First-principles data

cubic CeO2, F(i) / HSE06 / F–O nearest-neighbour bond length for charge -1: 2.46 Å